Simulation summary

Calculations on Sr2SnO4 (space group Cmce) (-3% biaxial strain in the (100) plane, other dimensions held) with MACE-MPA-0+D3(BJ) (machine-learned potential) yield a lowest q = 0 optical phonon frequency ν_opt (minus sign if imaginary) of 15.00 cm⁻¹.

With PBEsol, we obtain for PdAuZn (space group I4mm) (+2.25% biaxial strain in the (001) plane) a lowest q = 0 optical phonon frequency ν_opt (minus sign if imaginary) of 104.2 cm⁻¹.

With r2SCAN, we obtain for rhombohedral BAl6N6As (space group R3m, no. 160) a lowest q = 0 optical phonon frequency ν_opt (minus sign if imaginary) of 33.28 cm⁻¹.

With PBEsol, we obtain for cubic NbV2 (space group Fd-3m, no. 227) a lowest q = 0 optical phonon frequency ν_opt (minus sign if imaginary) of 183.8 cm⁻¹, an electron-phonon coupling parameter of 1.323 and a 300 K electron mean free path of 1.774 nm.